Computed values

When the reaction O-H* + Hf(NMe2)4 → O-Hf(NMe2)3* + HNMe2 (Hf(NMe2)4 = tetrakis(dimethylamido)hafnium) at a full inhibitor layer of butanoic acid (bound by nPrCOOH + OH* → C4H7O2* + H2O; 5.0 per nm²), less one molecule per cell, on amorphous HfO2 surface with an OH density of 6.7 nm⁻² (surface cell area 1.19 nm²) is calculated with optB88-vdW//r2SCAN+rVV10 (remark: not checked against measurements; a surface atom is drawn up, over an unknown barrier; an unconfirmed saddle; one patch of a glass that a learned potential made; the top may be a constrained point on the way into the layer), the transition-state energy referenced to the reactants at infinite separation is 0.15 eV, the reaction barrier from the adsorbed state is 1.29 eV and the increase in TS energy caused by the inhibitor, relative to the uninhibited surface, each at its best site is 2.17 eV. We ran optB88-vdW//r2SCAN+rVV10 on the reaction Hf(MeCp)2Me2 → Hf(MeCp)Me2* + MeCp* (Hf(MeCp)2Me2 = dimethylbis(methylcyclopentadienyl)hafnium) at a full inhibitor layer of bis(dimethylamino)dimethylsilane (bound by SiMe2(NMe2)2 → SiC4H12N* + C2H6N*; 1.3 per nm²) on clean W(110) (surface cell area 1.48 nm²) (remark: not checked against measurements; from a constrained structure, not a true saddle; the inhibitors move aside, over an unknown barrier) and found that its transition-state energy referenced to the reactants at infinite separation is 4.42 eV and its reaction barrier from the adsorbed state is 5.25 eV.